Calculated properties

Bi₂SbGaTe₆ (No. 8), +0.75% biaxial strain in the (100) plane | rev-vdW-DF2 (remark: doubtful) | density of states within about 0.2 eV of the Fermi level: 0.149 states/eV per atom
Na₂ZnBr₄ (No. 62), +1.6% biaxial strain in the (001) plane | GGA-PBEsol | calculated band gap: 3.70 eV
BiSbTe₃, 2D sheet | MACE-MPA-0 (machine-learned potential) | lowest optical phonon at the zone centre (negative if imaginary): 40.64 cm⁻¹
ordered Ge₀.₅Si₂.₅N₄ (No. 82), -0.8% biaxial strain in the (001) plane | SevenNet-l3i5 (machine-learned potential) | volume: 10.0 Å³ per atom
PtNi₃Si₄ (No. 6), +1.5% biaxial strain in the (001) plane | LAK | density of states within about 0.2 eV of the Fermi level: 0.241 states/eV per atom
ordered Hg₀.₅Zn₀.₅S (No. 156), -3% biaxial strain in the (0001) plane, other dimensions held | LDA | mean distance to the nearest neighbour: 2.324 Å | shortest distance from Hg to its first shell of neighbours: 2.408 Å | longest distance from Hg to its first shell of neighbours: 2.476 Å
BaCd4La (F-43m), -1.5% uniaxial strain along [001] | GGA-PBEsol | volume: 26.5 Å³ per atom
Mg4CdCuO6 (P2/m) | PET-OMat-S (machine-learned potential) (remark: without LO-TO splitting) | highest zone-center phonon: 593 cm⁻¹